face-centered cubic palladium, vanadium on a lattice site, on 1 of 27 sublattice sites; GGA-PBEsol; density of states within about 0.4 eV of the Fermi energy: 1.475 states/eV per atom